| formula | space group | case | theory | result |
|---|---|---|---|---|
| Sc4Hf3ZrN8 | R-3m | - | DFT-PBEsol | density of states within about 0.4 eV of the Fermi energy 0.224 states/eV per atom |
| monoclinic NiMo3Al2B4 | Cm | - | SOGGA | density of states within about 0.4 eV of the Fermi energy 0.512 states/eV per atom; mixing enthalpy with respect to Cmmm Ni2AlB2 and Cmmm Mo2AlB2 76.39 meV per atom |
| orthorhombic FeSc2Ge2 | Immm | - | r²SCAN+rVV10 | density of states within about 0.4 eV of the Fermi energy 0.688 states/eV per atom; electron spin polarization in an energy window around EF -23.47 %; maximum local spin moment 2.565 μ_B |
| trigonal Ti4Mo4C3N5 | P3m1 | W dopant on a Mo site (W_Mo) (site 2 of 4), with 25% tungsten | HSE12s | density of states within about 0.4 eV of the Fermi energy 0.372 states/eV per atom |